Relaxed structures from a DFT study of these cases:
- C on O's site with added F near the interface of amorphous HfO2 on amorphous InGaZnO4
- C on O's site near the interface of amorphous HfO2 on amorphous InGaZnO4

They can include metastable forms and reference structures, such as a clean host or a free molecule. Learned potentials proposed many of the starting structures, and made any amorphous part.

A periodic cell (CGa20Hf40In20O159Zn20, charge +4), relaxed in r2SCAN:
260
Lattice="11 0 0 0 11 0 0 0 26.3517" pbc="T T T"
O 7.918 1.112 0.084
O 6.085 8.492 0.09
In 1.732 9.399 0.256
O 5.227 0.148 0.51
O 4.423 5.752 0.452
Ga 0.868 4.409 0.72
O 3.461 8.356 0.662
In 9.589 2.201 0.903
O 10.404 5.679 0.901
Zn 5.247 2.075 0.972
O 0.236 8.031 1.151
Zn 7.013 7.583 1.547
O 7.674 9.838 1.55
O 7.229 5.534 1.579
In 1.917 1.113 1.942
In 4.872 9.634 1.855
In 9.73 9.585 1.889
O 0.768 10.363 1.904
O 0.742 2.884 1.976
O 1.857 5.432 1.995
Zn 7.263 0.64 2.107
In 3.617 6.707 2.132
O 3.69 2.237 2.21
Ga 9.007 5.583 2.244
O 8.793 7.517 2.339
O 6.559 2.483 2.42
Ga 0.669 6.839 2.515
O 9.247 3.746 2.603
Zn 6.11 4.321 2.557
O 9.201 0.989 2.745
O 5.369 7.788 2.736
Zn 2.986 3.89 2.829
O 3.254 10.535 2.865
O 2.03 7.88 3.174
O 4.584 5.009 3.448
O 5.91 10.886 3.505
Ga 1.691 9.683 3.605
Zn 4.316 1.046 3.712
Zn 8.157 2.548 3.739
O 10.487 5.99 3.682
In 0.116 3.886 3.787
O 10.328 9.317 3.964
O 1.253 0.65 4.142
O 7.71 5.874 4.387
O 2.034 3.982 4.53
In 9.088 7.638 4.518
In 10.198 0.413 4.607
In 5.789 6.96 4.585
Ga 6.823 10.258 4.95
O 3.728 6.809 5.104
O 7.18 8.493 5.084
O 10.201 2.635 5.164
O 7.045 2.978 5.269
O 3.824 1.804 5.438
O 8.274 0.321 5.468
In 3.66 4.738 5.532
O 2.138 9.483 5.484
Ga 7.351 4.703 5.75
In 2.08 0.684 6.095
Zn 5.547 2.068 6.089
O 5.705 5.418 6.244
Ga 3.034 8.041 6.212
O 6.03 0.016 6.501
O 9.836 7.638 6.522
O 10.981 10.762 6.521
Zn 0.423 8.846 6.646
Ga 10.585 3.075 6.9
O 4.708 8.489 6.97
Ga 7.796 0.896 7.172
O 8.512 4.798 7.183
O 0.161 4.775 7.271
Ga 9.848 6.077 7.436
O 1.746 7.471 7.401
O 0.99 1.975 7.62
O 3.275 4.493 7.552
Zn 5.574 6.846 7.569
Ga 4.868 10.158 7.637
O 9.197 2.116 7.771
O 3.183 10.902 7.789
O 6.511 2.133 7.903
Zn 1.758 5.639 8.034
In 10.527 0.451 8.429
O 7.312 6.94 8.459
O 8.386 10.723 8.57
In 7.75 3.601 8.749
In 7.902 8.769 8.916
O 0.721 9.649 8.86
Zn 5.248 1.563 9.249
Zn 1.963 2.409 9.168
Ga 4.196 4.567 9.18
O 4.569 6.488 9.205
O 10.36 6.58 9.21
Ga 2.454 10.138 9.324
O 5.557 10.64 9.302
O 3.815 2.749 9.616
O 6.072 4.421 9.691
Ga 0.082 8.232 9.848
O 2.466 5.442 10.028
O 3.64 8.916 10.032
O 9.176 3.8 10.209
O 2.261 0.561 10.442
O 10.274 0.969 10.439
In 6.351 6.426 10.42
O 9.434 8.895 10.367
Ga 3.249 7.124 10.488
Ga 9.703 5.52 10.582
O 6.687 8.575 10.718
Ga 5.166 9.618 10.846
In 8.45 0.125 10.942
O 1.401 3.034 10.937
O 1.463 7.812 10.955
O 5.511 1.523 11.28
O 8.233 6.242 11.405
In 3.301 2.081 11.697
In 10.436 2.858 11.651
Ga 1.826 4.776 11.717
Zn 0.841 0.218 11.765
C 6.661 1.322 11.774
O 10.894 5.003 11.859
O 4.669 6.78 11.9
O 3.512 4.058 12.208
In 8.813 8.194 12.326
O 0.154 9.667 12.57
O 4.868 9.855 12.638
O 8.328 10.139 12.742
Ga 1.073 8.058 12.806
O 6.877 1.56 12.986
Ga 4.549 5.275 13.02
O 1.917 6.211 13.039
O 10.604 1.387 13.055
O 2.407 0.991 13.219
Zn 7.795 5.362 13.196
O 10.418 7.27 13.348
O 6.153 4.476 13.437
Zn 5.765 8.33 13.448
O 7.422 7.374 13.685
O 1.025 3.681 13.77
Zn 3.333 10.296 13.822
Zn 9.877 10.665 13.821
O 9.279 4.538 14.063
Hf 0.141 5.494 14.098
O 2.298 8.579 14.122
Hf 1.03 1.895 14.565
O 4.227 5.515 14.858
Hf 6.709 1.194 14.982
O 4.926 8.226 15.213
O 8.377 0.173 15.311
Hf 3.129 7.192 15.287
O 4.936 2.295 15.374
Zn 8.336 7.063 15.38
O 0.209 10.99 15.417
Hf 5.734 4.218 15.541
O 10.3 2.446 15.707
O 7.453 2.894 15.677
O 1.516 5.948 15.665
O 2.935 10.731 15.666
O 9.969 6.053 15.947
O 5.595 10.833 15.927
O 7.21 5.551 16.04
O 2.246 2.321 16.171
Hf 9.076 4.115 16.159
O 7.804 8.433 16.626
Hf 9.664 0.796 16.675
Hf 4.018 1.086 16.785
Hf 5.928 8.995 16.8
Hf 1.402 9.89 16.775
O 2.585 8.106 17.054
O 10.871 8.303 17.081
O 10.931 4.257 17.43
Hf 0.521 6.403 17.372
O 5.354 4.331 17.495
Hf 1.781 3.389 17.802
O 5.251 7.37 17.849
O 8.362 4.515 18.018
O 10.809 10.673 17.957
O 5.684 1.414 18.078
O 2.611 10.796 18.117
Hf 6.762 5.925 18.214
Hf 9.202 8.776 18.197
O 9.352 2.018 18.26
O 8.317 10.592 18.281
O 3.418 2.378 18.475
O 2.098 5.324 18.489
O 5.27 9.831 18.602
O 8.136 7.237 19.043
O 0.919 2.186 19.054
Hf 3.679 8.487 19.067
Hf 5.235 3.204 19.227
O 10.592 6.129 19.231
Hf 9.904 3.816 19.267
O 1.7 7.91 19.625
Hf 9.783 0.547 19.684
Hf 6.286 0.314 19.787
O 5.938 5.196 19.834
Hf 2.566 0.898 19.895
O 10.018 8.903 20.019
O 6.882 2.454 20.168
Hf 1.423 5.914 20.374
O 4.586 1.285 20.484
O 8.691 4.82 20.52
O 3.065 9.943 20.542
O 4.326 7.528 20.615
O 0.605 0.169 20.659
O 8.157 0.104 20.792
O 9.696 2.296 20.78
O 0.459 4.198 20.757
O 4.17 3.842 20.851
Hf 9.283 6.736 20.889
Hf 0.809 9.151 21.098
O 2.298 2.091 21.542
O 6.004 9.991 21.487
Hf 7.592 3.571 21.705
Hf 4.725 5.7 21.66
O 0.203 7.082 21.706
O 7.91 7.875 21.796
Hf 0.402 2.425 21.923
O 2.581 5.981 21.993
O 6.584 5.222 22.343
Hf 4.221 9.283 22.309
Hf 4.177 2.393 22.414
Hf 7.94 9.812 22.379
O 2.139 8.723 22.597
O 10.115 9.599 22.572
O 9.042 5.761 22.834
O 4.02 0.263 22.882
O 6.228 2.46 22.88
O 5.117 7.455 23.081
O 8.792 2.978 23.224
O 4.202 4.344 23.262
O 0.588 0.936 23.466
Hf 7.311 6.785 23.548
Hf 1.587 6.995 23.481
O 0.489 3.537 23.553
O 8.547 0.195 23.99
O 7.323 8.821 24.101
Hf 9.732 4.507 24.342
O 3.322 2.177 24.368
Hf 10.428 10.492 24.38
O 4.006 9.315 24.508
O 6.149 0.372 24.6
Hf 7.385 2.035 24.566
O 0.147 6.09 24.62
O 2.995 6.393 24.724
Hf 4.157 0.286 24.915
O 5.94 5.943 24.88
O 0.651 8.698 24.89
Hf 1.237 2.121 25.034
Hf 4.027 4.397 25.233
O 8.546 6.386 25.243
Hf 4.629 7.485 25.31
O 8.288 3.644 25.578
O 5.616 3.149 25.754
Hf 7.314 10.087 25.798
O 10.764 3.398 25.916
Hf 10.196 7.343 25.873
O 9.334 9.315 25.909
O 10.838 0.847 25.951
O 2.413 0.443 26.147
O 2.283 3.75 26.053
Zn 6.942 4.899 26.144

A periodic cell (CGa20Hf40In20O159Zn20, charge +4), relaxed in r2SCAN:
260
Lattice="11 0 0 0 11 0 0 0 26.3517" pbc="T T T"
O 7.92 1.125 0.088
O 6.082 8.489 0.091
In 1.727 9.403 0.254
O 4.428 5.74 0.44
O 5.236 0.148 0.515
Ga 0.861 4.394 0.719
O 3.464 8.364 0.653
In 9.615 2.164 0.918
O 10.397 5.662 0.893
Zn 5.251 2.074 0.967
O 0.237 8.019 1.166
Zn 7.008 7.567 1.539
O 7.684 9.838 1.545
O 7.228 5.518 1.575
In 4.894 9.633 1.86
In 9.739 9.561 1.901
O 0.796 10.349 1.93
In 1.946 1.11 1.955
O 0.741 2.869 1.981
O 1.854 5.424 1.999
Zn 7.269 0.631 2.123
In 3.62 6.709 2.093
O 3.7 2.263 2.226
Ga 9.011 5.573 2.24
O 8.779 7.501 2.35
O 6.529 2.469 2.459
Ga 0.687 6.843 2.541
O 9.25 3.74 2.618
Zn 6.1 4.319 2.557
O 5.364 7.781 2.74
O 9.203 0.989 2.766
Zn 3.007 3.915 2.863
O 3.301 10.555 2.884
O 2.068 7.868 3.193
O 4.602 5.051 3.482
O 5.945 10.877 3.547
Ga 1.763 9.681 3.619
Zn 4.389 1.09 3.719
Zn 8.151 2.546 3.744
O 10.493 5.99 3.69
In 0.128 3.886 3.79
O 10.298 9.306 3.976
O 1.286 0.631 4.152
O 7.703 5.853 4.402
In 9.066 7.633 4.531
In 10.22 0.402 4.613
O 2.048 4.005 4.555
In 5.777 6.905 4.574
Ga 6.826 10.241 5.011
O 7.15 8.461 5.125
O 10.264 2.62 5.181
O 7.096 2.933 5.323
O 3.775 6.797 5.271
O 8.313 0.266 5.518
O 3.869 1.849 5.452
O 2.182 9.472 5.507
In 3.666 4.704 5.612
Ga 7.373 4.675 5.769
In 2.13 0.692 6.095
Zn 5.567 2.075 6.197
O 5.721 5.348 6.296
Ga 3.094 8.085 6.327
O 9.85 7.657 6.539
O 0.033 10.761 6.517
O 6.066 0.034 6.572
Zn 0.458 8.842 6.64
Ga 10.662 3.085 6.906
O 4.745 8.561 7.107
Ga 7.843 0.922 7.191
O 8.585 4.79 7.161
O 0.233 4.791 7.265
Ga 9.912 6.077 7.424
O 1.774 7.482 7.473
O 1.075 1.992 7.636
O 3.276 4.393 7.65
Zn 5.579 6.852 7.553
O 9.267 2.116 7.773
Ga 4.902 10.255 7.763
O 3.184 10.922 7.812
O 6.576 2.145 7.97
Zn 1.808 5.639 8.1
In 10.615 0.483 8.403
O 7.345 6.896 8.422
O 8.41 10.715 8.6
In 7.829 3.629 8.75
In 7.967 8.721 8.83
O 0.751 9.667 8.88
Zn 2.122 2.386 9.175
Ga 4.258 4.539 9.239
O 4.595 6.452 9.208
O 10.412 6.599 9.202
Ga 2.485 10.15 9.356
O 5.508 10.77 9.456
Zn 5.585 1.703 9.618
O 6.141 4.408 9.73
O 3.971 2.716 9.775
Ga 0.131 8.239 9.848
O 3.676 8.902 10.011
O 2.491 5.467 10.093
O 9.275 3.853 10.171
O 9.45 8.869 10.344
O 10.345 1.003 10.4
In 6.392 6.436 10.395
O 2.28 0.553 10.49
Ga 3.278 7.136 10.505
Ga 9.754 5.567 10.59
O 6.707 8.574 10.63
In 8.628 10.998 10.849
O 1.45 3.054 10.919
Ga 5.187 9.601 10.879
O 1.481 7.857 11.011
O 7.005 1.522 11.147
O 8.264 6.261 11.403
In 10.481 2.882 11.615
Zn 0.853 0.217 11.811
In 3.28 2.065 11.787
Ga 1.846 4.791 11.776
O 10.943 5.057 11.87
O 4.711 6.777 11.905
O 3.493 4.061 12.276
In 8.783 8.215 12.331
C 6.566 1.507 12.383
O -0.001 9.688 12.536
O 5.314 1.573 12.591
O 8.193 10.18 12.64
O 4.804 9.754 12.652
Ga 0.997 8.117 12.838
O 10.549 1.415 13.026
Ga 4.602 5.255 13.002
O 1.939 6.289 13.147
Zn 7.802 5.373 13.185
O 2.316 0.935 13.255
O 6.185 4.437 13.415
O 10.377 7.277 13.362
Zn 5.698 8.237 13.458
O 1.005 3.687 13.731
O 7.405 7.377 13.688
Zn 9.758 10.74 13.782
Zn 3.335 10.278 13.874
O 9.276 4.546 14.047
Hf 0.113 5.497 14.113
O 2.123 8.667 14.213
Hf 0.971 1.905 14.57
Hf 6.638 1.255 14.702
O 4.244 5.525 14.823
O 8.318 0.262 15.17
Hf 3.014 7.132 15.186
O 4.802 8.222 15.196
O 0.157 0.018 15.404
O 4.913 2.325 15.362
Zn 8.335 7.084 15.395
O 7.428 2.897 15.535
Hf 5.723 4.23 15.542
O 10.257 2.46 15.695
O 1.492 5.84 15.696
O 2.968 10.69 15.727
O 5.629 10.875 15.776
O 9.956 6.055 15.943
O 7.194 5.567 16.031
O 2.227 2.309 16.134
Hf 9.035 4.13 16.149
Hf 9.562 0.816 16.623
O 7.752 8.486 16.586
Hf 4.06 1.096 16.744
Hf 5.858 9.037 16.725
Hf 1.338 9.854 16.727
O 2.461 8.008 17.008
O 10.8 8.293 17.067
O 10.904 4.255 17.421
Hf 0.536 6.43 17.39
O 5.331 4.332 17.486
Hf 1.75 3.377 17.769
O 5.234 7.404 17.833
O 10.654 10.639 17.901
O 8.317 4.509 18.002
O 5.685 1.432 18.055
O 2.454 10.697 18.149
O 9.301 2.022 18.224
Hf 6.714 5.945 18.206
Hf 9.137 8.805 18.18
O 8.176 10.6 18.326
O 3.392 2.342 18.435
O 2.088 5.291 18.504
O 5.154 9.892 18.487
O 0.887 2.172 19.021
O 8.112 7.234 19.013
Hf 3.622 8.487 19.024
Hf 5.202 3.194 19.216
Hf 9.878 3.826 19.245
O 10.577 6.095 19.223
O 1.659 7.883 19.597
Hf 6.293 0.312 19.738
Hf 9.743 0.562 19.654
O 5.893 5.206 19.821
Hf 2.538 0.879 19.859
O 9.981 8.865 20.002
O 6.854 2.451 20.157
O 4.563 1.276 20.449
Hf 1.407 5.883 20.377
O 8.659 4.825 20.499
O 3.036 9.93 20.532
O 0.554 0.154 20.629
O 4.29 7.54 20.582
O 9.671 2.307 20.749
O 8.149 0.127 20.812
O 4.134 3.834 20.834
O 0.435 4.18 20.764
Hf 9.268 6.737 20.862
Hf 0.78 9.137 21.073
O 5.992 9.97 21.426
O 2.269 2.057 21.525
Hf 4.71 5.703 21.64
Hf 7.585 3.56 21.693
O 0.186 7.069 21.697
O 7.896 7.867 21.784
Hf 0.374 2.405 21.911
O 2.571 5.979 21.99
O 6.569 5.214 22.325
Hf 4.207 9.276 22.269
Hf 4.158 2.379 22.387
Hf 7.923 9.805 22.365
O 2.114 8.723 22.579
O 10.095 9.579 22.565
O 9.028 5.741 22.821
O 4.03 0.256 22.863
O 6.218 2.457 22.874
O 5.099 7.447 23.05
O 8.801 2.95 23.198
O 4.19 4.334 23.245
O 0.573 0.917 23.462
O 0.482 3.514 23.548
Hf 7.306 6.775 23.531
Hf 1.578 6.997 23.473
O 8.539 0.178 23.997
O 7.296 8.818 24.089
O 3.307 2.163 24.349
Hf 9.728 4.496 24.32
Hf 10.42 10.47 24.371
O 4 9.312 24.486
O 6.146 0.371 24.602
Hf 7.385 2.032 24.551
O 0.142 6.079 24.61
O 2.99 6.398 24.721
Hf 4.157 0.28 24.898
O 5.931 5.947 24.861
O 0.65 8.686 24.894
Hf 1.23 2.106 25.025
Hf 4.014 4.391 25.214
O 8.541 6.401 25.231
Hf 4.627 7.492 25.285
O 8.261 3.664 25.527
O 5.601 3.149 25.752
Hf 7.319 10.084 25.794
O 10.748 3.375 25.918
Hf 10.196 7.326 25.874
O 9.332 9.298 25.907
O 10.848 0.814 25.954
O 2.27 3.745 26.039
Zn 6.923 4.901 26.133
O 2.426 0.442 26.154

A periodic cell (CGa20Hf40In20O159Zn20, charge +3, net moment 1 μB), relaxed in r2SCAN:
260
Lattice="11 0 0 0 11 0 0 0 26.3517" pbc="T T T"
O 7.8 1.068 0.064
O 6.018 8.428 0.098
In 1.695 9.342 0.224
O 4.37 5.704 0.444
O 5.16 0.09 0.453
Ga 0.844 4.362 0.713
O 3.412 8.294 0.66
In 9.477 2.195 0.855
O 10.365 5.631 0.919
Zn 5.21 2.016 0.959
O 0.21 7.993 1.123
O 7.615 9.796 1.54
O 7.195 5.507 1.632
Zn 6.998 7.581 1.575
In 4.833 9.588 1.82
In 1.886 1.078 1.905
In 9.698 9.595 1.858
O 0.747 10.327 1.867
O 0.754 2.874 1.987
O 1.835 5.392 1.984
Zn 7.235 0.607 2.085
O 3.662 2.195 2.194
In 3.607 6.65 2.162
Ga 8.978 5.554 2.292
O 8.798 7.505 2.313
O 6.554 2.454 2.371
Ga 0.647 6.801 2.48
O 9.222 3.706 2.642
Zn 6.087 4.278 2.617
O 9.213 0.936 2.656
O 5.348 7.764 2.75
O 3.226 10.488 2.831
Zn 2.948 3.83 2.863
O 1.993 7.844 3.163
O 4.535 4.953 3.456
O 5.872 10.874 3.466
Ga 1.662 9.647 3.581
Zn 4.265 0.994 3.696
Zn 8.113 2.491 3.749
O 10.474 5.965 3.669
In 0.115 3.874 3.786
O 10.335 9.342 3.935
O 1.275 0.636 4.104
O 7.717 5.947 4.404
In 9.127 7.652 4.503
In 10.232 0.433 4.568
O 2.027 3.995 4.579
In 5.812 7.073 4.645
Ga 6.843 10.329 4.903
O 7.248 8.582 5.035
O 3.728 6.839 5.055
O 10.3 2.626 5.216
O 6.967 3.124 5.188
O 8.233 0.559 5.269
O 3.833 1.755 5.426
In 3.675 4.791 5.54
O 2.144 9.472 5.465
Ga 7.362 4.793 5.785
In 2.094 0.663 6.083
Zn 5.554 2.11 6.051
Ga 3.057 8.048 6.205
O 5.723 5.541 6.27
O 9.967 7.601 6.438
O 6.076 0.052 6.471
O 0.034 10.786 6.495
Zn 0.456 8.855 6.657
Ga 10.742 3.079 6.938
O 4.758 8.507 6.901
Ga 7.891 0.976 7.065
O 8.485 4.935 7.243
O 0.202 4.794 7.368
O 1.822 7.493 7.445
Ga 9.905 6.126 7.468
O 3.336 4.502 7.58
Zn 5.635 6.922 7.646
Ga 4.925 10.17 7.594
O 1.103 1.951 7.674
O 6.604 2.195 7.794
O 9.282 2.188 7.774
O 3.234 10.873 7.778
Zn 1.82 5.657 8.097
O 8.565 10.66 8.181
In 10.55 0.454 8.423
O 7.305 7.233 8.572
In 7.847 3.602 8.77
O 0.762 9.677 8.926
Zn 5.472 1.54 9.215
Zn 2.166 2.265 9.229
Ga 4.309 4.562 9.18
O 10.419 6.697 9.231
In 7.774 9.091 9.175
O 4.595 6.484 9.262
Ga 2.518 10.118 9.32
O 5.663 10.564 9.303
O 4.027 2.715 9.633
O 6.188 4.506 9.651
Ga 0.111 8.308 9.979
O 3.688 8.874 10.013
O 2.487 5.44 10.102
O 9.285 3.924 10.202
In 6.433 6.482 10.427
O 2.537 0.533 10.479
O 10.443 0.993 10.455
O 9.466 8.975 10.543
Ga 9.806 5.64 10.616
Ga 3.256 7.112 10.552
O 6.712 1.788 10.791
O 1.482 2.922 10.925
Ga 5.133 9.62 10.908
O 6.683 8.603 10.988
O 1.5 7.873 11.105
In 8.7 0.143 11.258
O 8.314 6.309 11.446
In 10.493 2.901 11.553
Ga 1.897 4.571 11.717
Zn 1.066 0.358 11.772
In 3.779 1.983 11.776
C 6.073 1.712 11.895
O 0.052 5.129 11.851
O 4.703 6.804 11.955
O 3.637 4.047 12.15
In 8.757 8.274 12.456
O 4.763 9.826 12.682
O 0.296 9.869 12.655
O 6.775 1.486 12.923
Ga 4.66 5.251 12.993
Ga 1.095 8.23 12.972
O 10.711 1.547 13.085
O 8.44 10.249 13.114
O 2.598 1.012 13.239
Zn 7.893 5.397 13.196
O 6.267 4.471 13.373
O 2.048 6.534 13.392
O 10.449 7.371 13.394
Zn 5.661 8.224 13.423
O 1.288 3.881 13.559
O 7.389 7.376 13.739
O 9.394 4.583 14.037
Zn 3.409 10.299 14.019
Zn 10.136 10.799 14.003
Hf 0.18 5.569 14.112
Hf 1.275 2.101 14.409
O 2.033 8.779 14.586
O 4.297 5.429 14.821
Hf 7.089 1.149 14.928
O 5.241 2.247 15.187
Hf 3.031 6.982 15.217
O 4.758 8.196 15.168
Zn 8.336 7.16 15.434
O 0.608 0.214 15.485
O 8.873 0.486 15.513
Hf 5.877 4.187 15.484
O 7.651 2.971 15.573
O 10.831 2.821 15.759
O 1.505 5.65 15.821
O 2.618 2.502 15.891
O 10.003 6.159 15.94
O 3.31 10.625 15.934
O 5.939 10.865 15.856
O 7.258 5.593 16.022
Hf 9.125 4.28 16.209
Hf 4.269 1.247 16.628
O 7.673 8.521 16.613
Hf 1.467 9.657 16.555
Hf 10.227 1.148 16.825
Hf 5.752 9.025 16.756
O 2.467 7.807 17.067
O 10.831 8.333 17.084
O 5.341 4.25 17.41
Hf 1.693 3.412 17.46
Hf 0.566 6.476 17.497
O 10.818 4.359 17.579
O 5.179 7.364 17.839
O 8.266 4.537 18.012
O 10.326 10.57 18.013
O 5.672 1.446 18.059
Hf 6.647 5.932 18.218
Hf 9.036 8.846 18.178
O 2.229 10.304 18.235
O 0.838 1.866 18.347
O 9.176 2.032 18.282
O 3.29 2.327 18.332
O 2.058 5.197 18.533
O 4.998 9.876 18.499
O 7.849 10.399 18.715
O 8.054 7.196 19.003
Hf 3.484 8.468 19.018
Hf 5.081 3.18 19.195
Hf 9.753 3.856 19.306
O 10.52 6.076 19.299
O 1.551 7.761 19.587
Hf 9.464 0.513 19.726
Hf 2.407 0.797 19.688
Hf 6.179 0.236 19.799
O 5.762 5.184 19.795
O 9.885 8.767 20.039
O 6.716 2.439 20.163
O 4.401 1.234 20.369
Hf 1.338 5.762 20.398
O 8.546 4.826 20.549
O 0.368 0.176 20.573
O 4.167 7.541 20.62
O 2.867 9.897 20.557
O 0.426 3.994 20.651
O 9.568 2.297 20.773
O 4.004 3.811 20.816
Hf 9.192 6.76 20.874
O 7.975 0.245 21.044
Hf 0.693 9.104 21.039
O 2.141 1.963 21.364
O 5.875 9.895 21.428
Hf 4.601 5.675 21.641
Hf 7.451 3.509 21.705
O 0.115 7.006 21.726
O 7.782 7.833 21.803
Hf 0.279 2.257 21.899
O 2.481 5.93 22.015
Hf 4.019 2.317 22.323
O 6.461 5.174 22.314
Hf 4.087 9.205 22.261
Hf 7.807 9.77 22.424
O 1.997 8.685 22.575
O 9.992 9.546 22.557
O 3.934 0.197 22.821
O 6.063 2.405 22.848
O 8.939 5.718 22.86
O 5.011 7.39 23.069
O 4.088 4.283 23.23
O 8.615 2.93 23.255
O 0.521 0.831 23.446
O 0.343 3.428 23.507
Hf 7.212 6.719 23.529
Hf 1.475 6.964 23.483
O 8.456 0.097 24.04
O 7.206 8.741 24.121
O 3.171 2.092 24.264
Hf 9.635 4.441 24.334
Hf 10.338 10.414 24.376
O 6.063 0.287 24.532
O 3.889 9.262 24.492
Hf 7.206 2.015 24.578
O 0.048 6.024 24.62
O 2.907 6.359 24.724
Hf 4.067 0.24 24.851
O 5.844 5.855 24.862
O 0.566 8.628 24.882
Hf 1.147 2.067 25.006
Hf 3.978 4.359 25.2
O 8.445 6.325 25.273
Hf 4.547 7.438 25.305
O 8.206 3.591 25.628
O 5.512 3.016 25.671
Hf 7.233 10.043 25.787
O 10.736 0.81 25.92
O 10.708 3.371 25.917
Hf 10.117 7.276 25.895
O 9.26 9.247 25.915
O 2.231 3.688 26.007
O 2.339 0.405 26.111
Zn 6.956 4.973 26.164
